Calculated properties

1. second TS in the aqueous Sc-O bond-breaking reaction between HF and the ScCl2(H2O)-OSc(OH)2(H2O) cluster model of Sc2O3, 3 further explicit waters, etchant at 1 mol/L, a path on which the metal first binds the new group; at this point: Sc-O breaks: ωB97M-V/SMD//B3LYP-D4 Sc-O Wiberg bond order (bond to the leaving group) 0.06, central Sc atomic charge (IAO) 1.21 e, IAO charge on the leaving O -0.84 e